An In atom (neighbours O at 2.03, 2.04, 2.05 and 2.09 Å; nearest metal Ga at 3.24 Å; 5.73 Å from the defect) at an O vacancy (charge +1; the missing O was bonded to 2 In, 1 Ga and 1 Zn; nearest metals In at 2.0 Å, Zn at 2.2 Å, Ga at 2.3 Å, In at 2.8 Å and Zn at 3.2 Å) in amorphous-phase InGaZnO4 was studied in r2SCAN (remark: a learned potential made the glass; it may ionize in a larger cell; this form is never the stable one in HSE06), where its local s spin magnetization inside the PAW sphere equals 0.002 electrons, its p-orbital spin population in the atom's PAW sphere equals 0.000 electrons and its local d spin magnetization in the PAW sphere equals 0.000 electrons. Within HSE06 on r2SCAN geometries, an In atom (neighbours O at 2.13, 2.17, 2.18 and 2.18 Å; nearest metal Zn at 3.11 Å; 2.03 Å from the defect) with the most spin in its sphere at an O vacancy holding one H (charge 0; as H on metal; the missing O was bonded to 2 In and 1 Zn; nearest metals In at 2.0 Å, In at 2.0 Å, Zn at 3.0 Å, Zn at 3.3 Å and In at 3.7 Å) in amorphous In-Zn oxide (In:Zn = 2:1) (remark: a learned potential made the glass; it may ionize in a larger cell; this form is never the stable one in HSE06) is found to have a local s spin magnetization inside the PAW sphere of 0.165 electrons, a p-orbital spin population in the atom's PAW sphere of 0.088 electrons and a local d spin magnetization in the PAW sphere of 0.005 electrons.